Calculated properties

Task: estimate the HSE06 result for Ga substituting for Al in Ti3Mo3PtAl (R3) (1 in 4).
Answer: density of states within about 0.4 eV of the Fermi level 0.641 states/eV per atom